Simulation summary

Q: What does HSE06 hybrid DFT give for ScHfCuZn (space group No. 99) (remark: doubtful)?
A: The mean Fermi velocity is 3.944 10⁵ m/s.

Task: estimate the rev-vdW-DF2 result for TiAl (titanium aluminide) (space group No. 11) (remark: doubtful).
Answer: mean Fermi velocity 2.265 10⁵ m/s

Task: estimate the r2SCAN meta-GGA result for Zr<sub>2</sub>MgAl (space group No. 65) (in the unit cell of Zr<sub>2</sub>ZnAl) (remark: doubtful).
Answer: mean Fermi velocity 3.222 10⁵ m/s

Q: What does r2SCAN meta-GGA give for TiTe<sub>3</sub> (titanium tritelluride) (space group No. 123) (remark: doubtful)?
A: The mean Fermi velocity is 7.944 10⁵ m/s.

Task: estimate the HSE06 hybrid DFT result for BaGeSb (space group No. 187) (in the unit cell of BaGeAs) (remark: doubtful).
Answer: mean Fermi velocity 7.229 10⁵ m/s

Q: What does HSE06 hybrid DFT give for Hf<sub>2</sub>NbIn (space group No. 123) (remark: doubtful)?
A: The mean Fermi velocity is 4.843 10⁵ m/s.

Task: estimate the r2SCAN+D3(BJ)-ATM result for RhPtZnCd (space group No. 47) (remark: doubtful).
Answer: mean Fermi velocity 6.913 10⁵ m/s

Task: estimate the WC result for CdRh<sub>2</sub>Zn (space group No. 225) (remark: doubtful).
Answer: mean Fermi velocity 4.214 10⁵ m/s

Task: estimate the DFT (PBEsol) result for MoAu (space group No. 59) (in the unit cell of TaAu) (remark: doubtful).
Answer: mean Fermi velocity 3.448 10⁵ m/s

Q: What does revTPSS give for RuCuAl<sub>2</sub> (space group No. 160) (remark: doubtful)?
A: The mean Fermi velocity is 4.728 10⁵ m/s.

Q: What does AM05 give for PdCuGa2 (space group P4/mmm) (on the lattice of PdCuAl2) (remark: doubtful)?
A: The mean Fermi velocity is 10.86 10⁵ m/s.

Q: What does DFT-LDA give for omega-phase titanium (ε_[1-100] = +2.4%, uniaxial)?
A: The mean Fermi velocity is 2.223 10⁵ m/s, the energy relative to the unstrained cell is 4.960 meV/atom and the uniaxial stress, positive in tension is 3.773 GPa.

Q: What does DFT (PBEsol) give for B2 iron monosilicide (remark: doubtful)?
A: The mean Fermi velocity is 1.666 10⁵ m/s.

Task: estimate the DFT (PBEsol) result for WMoIrAl (space group No. 47) (remark: doubtful).
Answer: mean Fermi velocity 3.774 10⁵ m/s

Task: estimate the HSE06 hybrid DFT result for In2SnPb (space group I-4m2) (+2% uniaxial strain along [010]) (remark: doubtful).
Answer: mean Fermi velocity 10.58 10⁵ m/s and energy relative to the unstrained cell 0.069 meV/atom

Q: What does DFT (PBEsol) give for Ba<sub>2</sub>LiCu (space group No. 123) (remark: doubtful)?
A: The mean Fermi velocity is 3.265 10⁵ m/s.